First-principles data

PBE0-D3(BJ)/SMD//B3LYP-D4 predicts that the aqueous AlF<sub>2</sub>(H<sub>2</sub>O)-NHAl(OH)<sub>2</sub>(H<sub>2</sub>O) + OH⁻ reaction (Al–N cleavage, AlN cluster model) (3 further explicit waters, etchant at 1 mol/L, hydrolysis) (remark: this method missed its lab check; the change with temperature is unreliable; the metal has fewer neighbors than in many solids, so may react far more easily than its film; the metal may hold too few waters; ωB97M-V's barriers on metals are below measured ones; forms with a further bridge, which can be much lower, were left out) has a log10 of the Eyring rate per bond in s⁻¹ (80 °C, 1 mol/L of etchant) of 7.4.
ωB97M-V/C-PCM//B3LYP-D4 predicts that the aqueous WO<sub>2</sub>(OH)-OWO<sub>2</sub>OH + HF<sub>2</sub>⁻ reaction (W–O cleavage, WO<sub>3</sub> cluster model) (1 further explicit water, etchant at 1 mol/L, a path on which the metal first binds the new group) (remark: this method missed its lab check; the change with temperature is unreliable; the metal has fewer neighbors than in many solids, so may react far more easily than its film; the metal may hold too few waters; with so few waters the barrier may be far off; ωB97M-V's barriers on metals are below measured ones; forms with a further bridge, which can be much lower, were left out) has a log10 of the Eyring rate per bond in s⁻¹ (80 °C, 1 mol/L of etchant) of 6.3.
PBE0-D3(BJ)/SMD//B3LYP-D4 predicts that the oxidative reaction of H<sub>2</sub>SO<sub>5</sub> with the Si–H bond of the silicon model cluster Si(SiH<sub>3</sub>)<sub>2</sub>(OH)–H in aqueous medium (3 further explicit waters, etchant at 1 mol/L, its parts already together, multistep oxidation) (remark: this method missed its lab check; the change with temperature is unreliable) has a log10 of the Eyring rate per bond in s⁻¹ (80 °C, 1 mol/L of preassociated etchant) of -4.0 and a log10 of the Eyring rate per bond in s⁻¹ (130 °C, 1 mol/L of preassociated etchant) of -3.0.
ωB97M-V/C-PCM//B3LYP-D4 predicts that the Si(CH<sub>3</sub>)(NH<sub>2</sub>)<sub>2</sub>-NHSiH<sub>3</sub> + OH⁻ + N(CH<sub>3</sub>)<sub>4</sub>⁺ reaction (aqueous, Si-N cleavage, SiCN cluster model) (3 further explicit waters, etchant at 1 mol/L, its parts already together, associative path) (remark: this method missed its lab check; the change with temperature is unreliable; ωB97M-V's Si-N barriers are far below those from measured etch rates) has a log10 of the Eyring rate per bond in s⁻¹ (80 °C, 1 mol/L of preassociated etchant) of -0.7.
ωB97M-V/C-PCM//B3LYP-D4 gives the acid hydrolysis of the Ge-H bond of Ge(SiH<sub>3</sub>)<sub>3</sub>-H (a cluster model of SiGe) with H<sub>3</sub>O⁺ in aqueous solution (3 further explicit waters, etchant at 1 mol/L, direct path with no adduct) (remark: this method missed its lab check; the change with temperature is unreliable; ωB97M-V's barriers for Ge and SiGe are far above those from measured etch rates) a log10 of the Eyring rate per bond in s⁻¹ (80 °C, 1 mol/L of etchant) of -11.1 and a log10 of the Eyring rate per bond in s⁻¹ (160 °C, 1 mol/L of etchant) of -8.1.
LC-ωPBE-D3(BJ)/SMD//B3LYP-D4 gives the GeH<sub>3</sub>-SiH<sub>3</sub> + HF<sub>2</sub>⁻ + NH<sub>4</sub>⁺ reaction (aqueous, Ge-Si cleavage, SiGe cluster model) (3 further explicit waters, etchant at 1 mol/L, its parts already together, direct path with no adduct) (remark: this method missed its lab check; the change with temperature is unreliable; ωB97M-V's barriers for Ge and SiGe are far above those from measured etch rates) a log10 of the Eyring rate per bond in s⁻¹ (80 °C, 1 mol/L of preassociated etchant) of -13.8.
ωB97M-V/C-PCM//B3LYP-D4 gives the aqueous cleavage of the In-O bond of InCl2(H2O)-OIn(OH)2(H2O) (a cluster model of In2O3) by water (3 further explicit waters, in pure water, hydrolysis) (remark: this method missed its lab check; the change with temperature is unreliable; the metal has fewer neighbors than in many solids, so may react far more easily than its film; the metal may hold too few waters; ωB97M-V's barriers on metals are below measured ones; forms with a further bridge, which can be much lower, were left out) a log10 of the Eyring rate per bond in s⁻¹ (80 °C, in pure water) of 7.5 and a log10 of the Eyring rate per bond in s⁻¹ (160 °C, in pure water) of 8.6.
PBE0-D3(BJ)/SMD//B3LYP-D4 predicts that the aqueous cleavage of the Sn-O bond of Sn(CH3)2(OH)-OSn(OH)2CH3 (a cluster model of a tin-oxo resist) by HF with H3O⁺ (3 further explicit waters, etchant at 1 mol/L, its parts already together, a path on which the metal first binds the new group) (remark: this method missed its lab check; the change with temperature is unreliable; a lower path may exist; the metal has fewer neighbors than in many solids, so may react far more easily than its film; the metal may hold too few waters; ωB97M-V's barriers on metals are below measured ones; forms with a further bridge, which can be much lower, were left out) has a log10 of the Eyring rate per bond in s⁻¹ (80 °C, 1 mol/L of preassociated etchant) of 6.7.
ωB97M-V/C-PCM//B3LYP-D4 gives the reaction in water of the HF<sub>2</sub>⁻ anion with the silicon nitride model compound Si(NH<sub>2</sub>)<sub>2</sub>(OH)-NHSiH<sub>3</sub> to break the Si–N bond (2 further explicit waters, etchant at 1 mol/L, associative path) (remark: this method missed its lab check; the change with temperature is unreliable; probably overstates the barrier, as another protonated group would leave first; ωB97M-V's Si-N barriers are far below those from measured etch rates) a log10 of the Eyring rate per bond in s⁻¹ (80 °C, 1 mol/L of etchant) of 2.9.
PBE0-D3(BJ)/SMD//B3LYP-D4 gives the aqueous cleavage of the Si-Si bond of Si(SiH3)2(OH)-SiH3 (a cluster model of silicon) by water (helped by NH3) (3 further explicit waters, etchant at 1 mol/L, direct path with no adduct) (remark: this method missed its lab check; the change with temperature is unreliable) a log10 of the Eyring rate per bond in s⁻¹ (80 °C, 1 mol/L of etchant) of 2.2.
LC-ωPBE-D3(BJ)/SMD//B3LYP-D4 gives the aqueous oxidation of the Si-H bond of Si(OSiH3)(SiH3)2-H (a cluster model of silicon's native oxide) by H2O2 with F⁻ (3 further explicit waters, etchant at 1 mol/L, its parts already together, multistep oxidation) (remark: this method missed its lab check; the change with temperature is unreliable) a log10 of the Eyring rate per bond in s⁻¹ (80 °C, 1 mol/L of preassociated etchant) of -6.4.
PBE0-D3(BJ)/SMD//B3LYP-D4 predicts that Zn-O bond cleavage in Zn(OH)(H<sub>2</sub>O)<sub>2</sub>-OSn(OH)<sub>3</sub> (a cluster model for In, Ga, Zn or Sn oxides such as IGZO or ITO) by aqueous HF (3 further explicit waters, etchant at 1 mol/L, a path on which the metal first binds the new group) (remark: this method missed its lab check; the change with temperature is unreliable; the metal has fewer neighbors than in many solids, so may react far more easily than its film; the metal may hold too few waters; ωB97M-V's barriers on metals are below measured ones; forms with a further bridge, which can be much lower, were left out) has a log10 of the Eyring rate per bond in s⁻¹ (80 °C, 1 mol/L of etchant) of 7.8.
LC-ωPBE-D3(BJ)/SMD//B3LYP-D4 gives the breaking of the Si-O bond by H2O attack on Si(CH<sub>3</sub>)<sub>2</sub>F-OSiH<sub>3</sub> (a molecular model of low-k organosilicate) in aqueous media (3 further explicit waters, in pure water, associative path) (remark: this method missed its lab check; the change with temperature is unreliable) a log10 of the Eyring rate per bond in s⁻¹ (80 °C, in pure water) of -2.4 and a log10 of the Eyring rate per bond in s⁻¹ (160 °C, in pure water) of -1.1.
r2SCAN-D4/SMD//B3LYP-D4 gives the aqueous cleavage of the Si-N bond of Si(NH2)2(OH)-NHSiH3 (a cluster model of silicon nitride) by H3PO4 (2 further explicit waters, etchant at 1 mol/L, associative path) (remark: this method missed its lab check; the change with temperature is unreliable; probably overstates the barrier, as another protonated group would leave first; another path, with a much lower barrier, may be taken instead; ωB97M-V's Si-N barriers are far below those from measured etch rates) a log10 of the Eyring rate per bond in s⁻¹ (80 °C, 1 mol/L of etchant) of 6.8 and a log10 of the Eyring rate per bond in s⁻¹ (160 °C, 1 mol/L of etchant) of 8.0.
PBE0-D3(BJ)/SMD//B3LYP-D4 gives the wet-etch scission of the Si-N bond in the silicon-rich nitride cluster Si(SiH<sub>3</sub>)<sub>3</sub>-NHSiH<sub>3</sub> by H<sub>3</sub>PO<sub>4</sub> (3 further explicit waters, etchant at 1 mol/L, direct path with no adduct) (remark: this method missed its lab check; the change with temperature is unreliable; rough, as its top isn't a saddle; ωB97M-V's Si-N barriers are far below those from measured etch rates) a log10 of the Eyring rate per bond in s⁻¹ (80 °C, 1 mol/L of etchant) of 2.0 and a log10 of the Eyring rate per bond in s⁻¹ (160 °C, 1 mol/L of etchant) of 2.1.
PBE0-D3(BJ)/SMD//B3LYP-D4 predicts that the aqueous cleavage of the Si-H bond of SiH2(OH)-H by OH⁻ (3 further explicit waters, etchant at 1 mol/L, associative path) (remark: this method missed its lab check; the change with temperature is unreliable) has a log10 of the Eyring rate per bond in s⁻¹ (80 °C, 1 mol/L of etchant) of 4.4.
PBE0-D3(BJ)/SMD//B3LYP-D4 gives the cleavage of the Ge–Ge bond in GeH<sub>2</sub>(GeH<sub>3</sub>)-GeH<sub>3</sub> (Ge cluster model) by F⁻ in aqueous solution (2 further explicit waters, etchant at 1 mol/L, direct path with no adduct) (remark: this method missed its lab check; the change with temperature is unreliable; ωB97M-V's barriers for Ge and SiGe are far above those from measured etch rates) a log10 of the Eyring rate per bond in s⁻¹ (80 °C, 1 mol/L of etchant) of -10.1.
PBE0-D3(BJ)/SMD//B3LYP-D4 gives the aqueous Ga(OH)<sub>2</sub>(H<sub>2</sub>O)-AsH<sub>2</sub> + OH⁻ reaction (Ga–As cleavage, GaAs cluster model) (no further explicit waters, etchant at 1 mol/L, hydrolysis) (remark: this method missed its lab check; the change with temperature is unreliable; the metal has fewer neighbors than in many solids, so may react far more easily than its film; the metal may hold too few waters; with so few waters the barrier may be far off; ωB97M-V's barriers on metals are below measured ones) a log10 of the Eyring rate per bond in s⁻¹ (80 °C, 1 mol/L of etchant) of -1.9.
r2SCAN-D4/SMD//B3LYP-D4 gives the joint attack of HF and H<sub>3</sub>O⁺ on Si(OH)<sub>3</sub>-OAl(OH)<sub>2</sub>(H<sub>2</sub>O) (a cluster representing aluminum silicate) that breaks the Si–O bond in water (3 further explicit waters, etchant at 1 mol/L, its parts already together, associative path) (remark: this method missed its lab check; the metal has fewer neighbors than in many solids, so may react far more easily than its film; the metal may hold too few waters; forms with a further bridge, which can be much lower, were left out) a log10 of the Eyring rate per bond in s⁻¹ (25 °C, 1 mol/L of preassociated etchant) of 3.9.
DLPNO-CCSD(T)/CBS//B3LYP-D4 plus ωB97M-V/SMD solvation predicts that water-induced Si–Cl bond scission in the Si(SiH<sub>3</sub>)<sub>3</sub>–Cl cluster model of post-halogen-etch Si in aqueous media (2 further explicit waters, in pure water, associative path) (remark: this method missed its lab check; the change with temperature is unreliable) has a log10 of the Eyring rate per bond in s⁻¹ (80 °C, in pure water) of 4.3 and a log10 of the Eyring rate per bond in s⁻¹ (160 °C, in pure water) of 4.2.
ωB97M-V/C-PCM//B3LYP-D4 gives the aqueous TaO(OH)<sub>2</sub>-OTaO(OH)<sub>2</sub> + HF<sub>2</sub>⁻ reaction (Ta–O cleavage, Ta<sub>2</sub>O<sub>5</sub> cluster model) (2 further explicit waters, etchant at 1 mol/L, a path on which the metal first binds the new group) (remark: this method missed its lab check; the change with temperature is unreliable; the metal has fewer neighbors than in many solids, so may react far more easily than its film; the metal may hold too few waters; ωB97M-V's barriers on metals are below measured ones; forms with a further bridge, which can be much lower, were left out) a log10 of the Eyring rate per bond in s⁻¹ (80 °C, 1 mol/L of etchant) of -0.4.
ωB97M-V/C-PCM//B3LYP-D4 predicts that aqueous F⁻ etching of the Si-N bond in the Si(NH<sub>2</sub>)<sub>2</sub>-NH segment of the cyclic silicon nitride model cluster Si(NH<sub>2</sub>)<sub>2</sub>NH(SiH<sub>2</sub>NH)<sub>3</sub> (3 further explicit waters, etchant at 1 mol/L, associative path) (remark: this method missed its lab check; the change with temperature is unreliable; ωB97M-V's Si-N barriers are far below those from measured etch rates) has a log10 of the Eyring rate per bond in s⁻¹ (80 °C, 1 mol/L of etchant) of -1.8.
ωB97M-V/C-PCM//B3LYP-D4 predicts that hydrolytic cleavage of the zirconium–oxygen bond of the ZrO<sub>2</sub> model compound Zr(OH)<sub>3</sub>-OZr(OH)<sub>3</sub> facilitated by aqueous NH<sub>3</sub> (3 further explicit waters, etchant at 1 mol/L, hydrolysis) (remark: this method missed its lab check; the change with temperature is unreliable; rough, as its top isn't a saddle; the metal has fewer neighbors than in many solids, so may react far more easily than its film; the metal may hold too few waters; ωB97M-V's barriers on metals are below measured ones; forms with a further bridge, which can be much lower, were left out) has a log10 of the Eyring rate per bond in s⁻¹ (80 °C, 1 mol/L of etchant) of 4.6.
ωB97M-V/C-PCM//B3LYP-D4 predicts that H<sub>3</sub>O⁺-assisted cleavage of the Ge–Si bond by HF in water for the GeH<sub>3</sub>-SiH<sub>3</sub> cluster model of SiGe (3 further explicit waters, etchant at 1 mol/L, its parts already together, direct path with no adduct) (remark: this method missed its lab check; the change with temperature is unreliable; ωB97M-V's barriers for Ge and SiGe are far above those from measured etch rates) has a log10 of the Eyring rate per bond in s⁻¹ (80 °C, 1 mol/L of preassociated etchant) of -19.3.